formula	symmetry	functional	result
orthorhombic Sr3Pd2Al9	Immm, No. 71	r2SCAN	permittivity at 633 nm (ε1) -2.9; permittivity at 633 nm (ε2) 20
cubic Y4GaAl12	Im-3m, No. 229	r2SCAN	field gradient Vzz (Y) 6.19 ×10²¹ V/m²; field gradient's asymmetry (Y) 0.00; field gradient Vzz (Ga) 0.00 ×10²¹ V/m²
tetragonal CaTiSb	P4/nmm, No. 129	r2SCAN	mean spins with what they induce (Ti) 1.2 μB
orthorhombic Na3CaEu2BiSb2	Amm2, No. 38	r²SCAN+rVV10	electron effective mass 0.26 m_e